DFT results

compound & space group & functional & rms displacement along one axis at 0 K (Ba) [Å] & rms displacement along one axis at 0 K (Hf) [Å] & rms displacement along one axis at 0 K (Ti) [Å] & rms displacement along one axis at 0 K (N) [Å] \\
\hline
ordered BaHf$_{0.5}$Ti$_{0.5}$N$_{2}$ & P4mm, no. 99 & DFT-r2SCAN & 0.038 & 0.027 & 0.037 & 0.059 \\